DFT results

When a neutral Ni vacancy in ScRuNiSi2 [I-4m2] (25-atom cell, from the pure elements) is calculated with DFT (r2SCAN), the formation enthalpy is 2.47 eV.
When a neutral yttrium vacancy (site 1 of 2) in Br1 H2 I3 Y2 [P3m1] (32-atom cell, μi = μi(pure element)) is calculated with r2SCAN+D3(BJ), the formation enthalpy is 9.52 eV.
We ran PBEsol+D3 on neutral lithium at an interstitial site in Al1 Br4 [P-1] (30-atom cell, μi = μi(pure element)) (remark: doubtful: it includes the strain energy of another functional's geometry) and found that its formation enthalpy is -1.80 eV.
When a neutral zinc vacancy (site 1 of 2) in Mg1 O4 Zn3 [I4/mmm] (40-atom cell, μi = μi(pure element)) is calculated with r2SCAN+D4 (remark: doubtful: it includes the strain energy of another functional's geometry), the formation enthalpy is 4.45 eV.
When a neutral Cr-on-Cu antisite in Zr2CrIr2CuAl2 [P-4m2] (32-atom cell, from the pure elements) is calculated with r2SCAN+rVV10 (remark: doubtful: it includes the strain energy of another functional's geometry), the formation enthalpy is 0.26 eV.
We ran mBEEF on a neutral sulfur vacancy (site 3 of 3) in Mo4 S3 Se3 Te2 [Cm] (24-atom cell, μi = μi(pure element)) (remark: doubtful: it includes the strain energy of another functional's geometry) and found that its formation enthalpy is 2.96 eV.
We ran MACE-MPA-0 (machine-learned potential) on neutral zinc on the aluminum site (13-fold site) in Al6 Fe1 Zn2 [P-62m] (27-atom cell, μi = μi(pure element)) and found that its formation enthalpy is 0.17 eV.
We ran hybrid DFT (HSE06) on a neutral lead vacancy in O2 Pb1 Zr2 [I4/mmm] (25-atom cell, μi = μi(pure element)) (remark: doubtful: it includes the strain energy of another functional's geometry) and found that its formation enthalpy is 1.62 eV.
When a neutral Si vacancy in Hf4SiC2 [P21/m] (28-atom cell, from the pure elements) is calculated with hybrid DFT (HSE06) (remark: doubtful: it includes the strain energy of another functional's geometry), the formation enthalpy is 2.77 eV.
We ran BEEF-vdW on a neutral zirconium vacancy (next to 1 N) in C1 N1 Nb2 Zr2 [P4mm] (24-atom cell, μi = μi(pure element)) (remark: doubtful: it includes the strain energy of another functional's geometry) and found that its formation enthalpy is 2.81 eV.
We ran DFT (r2SCAN) on a neutral Co vacancy in MoCoNi2 [I4/mmm] (36-atom cell, from the pure elements) and found that its formation enthalpy is 1.00 eV.
We ran DFT (r2SCAN) on a neutral germanium interstitial in Ag2 Ga1 Ge1 Sr1 [I4mm] (25-atom cell, μi = μi(pure element)) and found that its formation enthalpy is 1.77 eV.
We ran DFT-PBEsol on a neutral Se vacancy (site 2 of 2) in PbCd3S3Se [Cm] (32-atom cell, from the pure elements) and found that its formation enthalpy is 1.98 eV.
When a neutral sulfur vacancy (site 1 of 4) in S2 Se1 Te1 W2 [P3m1] (36-atom cell, μi = μi(pure element)) is calculated with DFT (r2SCAN) (remark: doubtful: it includes the strain energy of another functional's geometry), the formation enthalpy is 3.69 eV.
We ran DFT-PBEsol on neutral oxygen at an interstitial site in Al4 Ga4 N1 P7 [Cm] (32-atom cell, μi = μi(pure element)) and found that its formation enthalpy is -2.19 eV.
When a neutral H interstitial in K2HN3C3O3 [Cmcm] (24-atom cell, from the pure elements) is calculated with DFT (LDA) (remark: doubtful: it includes the strain energy of another functional's geometry), the formation enthalpy is 1.58 eV.
When a neutral titanium vacancy in Hf1 Sb1 Ti1 [P4/nmm] (24-atom cell, μi = μi(pure element)) is calculated with DFT-PBEsol, the formation enthalpy is 1.52 eV.
We ran DFT-PBEsol on a neutral ruthenium vacancy (next to 7 Ti and 1 W) in Ru4 Ti3 W1 [R-3m] (32-atom cell, μi = μi(pure element)) and found that its formation enthalpy is 1.74 eV.
When a neutral Cd vacancy (site 1 of 4) in Cd4Zn3S6Se [R3m] (42-atom cell, from the pure elements) is calculated with PET-OMat-S (machine-learned potential), the formation enthalpy is 3.41 eV.
When a neutral indium vacancy (next to 4 P) in As1 In8 P6 Sb1 [Amm2] (32-atom cell, μi = μi(pure element)) is calculated with MACE-MPA-0 (machine-learned potential), the formation enthalpy is 2.62 eV.
When a neutral sulfur vacancy (site 1 of 3) in Ca1 Pb4 S5 [Immm] (30-atom cell, μi = μi(pure element)) is calculated with DFT (r2SCAN), the formation enthalpy is 3.11 eV.
When a neutral silver vacancy in Ag1 In1 Mn1 Te3 [P1] (36-atom cell, μi = μi(pure element)) is calculated with hybrid DFT (HSE06) (remark: doubtful: it includes the strain energy of another functional's geometry), the formation enthalpy is 1.25 eV.
We ran DFT-PBEsol on a neutral copper vacancy (next to 2 Ag, 5 Al and 5 Cu) in Ag1 Al5 Cu2 [Cm] (24-atom cell, μi = μi(pure element)) and found that its formation enthalpy is 0.83 eV.
We ran optB88-vdW on a neutral sulfur vacancy (next to 2 Ta and 1 W) in S4 Ta1 W1 [Pmmn] (24-atom cell, μi = μi(pure element)) and found that its formation enthalpy is 3.42 eV.